Computed values

β-gallia, Pd_{Ga} defect, charge -1, spin 1, on the Ga site with 6 O at a mean 2.00 Å, about Cs symmetry, nucleus: Pd with 6 O at 2.12 to 2.24 Å, part of the defect and with the most spin
functional: HSE06 hybrid DFT
remark: transition-metal guests' couplings missed their lab check; the orbital term is left out, and may be large
¹⁰⁵Pd isotropic hyperfine parameter a: 102 MHz
¹⁰⁵Pd axial hyperfine constant b (with A∥ = a + 2b): 3.41 MHz